Calculated properties

clean (110) surface of molybdenum, surface Mo atom (bonded to 10 Mo, and to 2 C and Hf of the adsorbate; 0.3 Å above the adsorbate-free surface's top heavy atom) beside intact adsorbed HfCp(NMe2)3, at a coverage of 0.89/nm² | r²SCAN ΔSCF on r²SCAN+rVV10 geometries (remark: its lab check passed, but had no case like this; partly dissociated, with a bond stretched by over 18%) | Mo 3d5/2 core-level binding energy (CLBE, Fermi-level reference, aligned to one measured peak): 228.05 eV | Mo 3d5/2 CLS relative to the substrate component: 0.16 eV | Mo 3d5/2 core-level shift excluding final-state screening, relative to the same line of the substrate: 0.29 eV | core-hole screening contribution to the Mo 3d5/2 BE shift relative to the substrate signal: -0.13 eV